Computed values

Compound  Symmetry  Case  Functional  Result
Sc₃CuZn₃Si₂  P6̄2m  -  r2SCAN+D3(BJ)  formation energy from the elements -0.66 eV/atom
Ba₂CoAgN  P4/mmm  neutral vacant Ag site, 30 atoms per supercell  HSE06  DOS within ~0.4 eV of E_F 0.427 states/eV per atom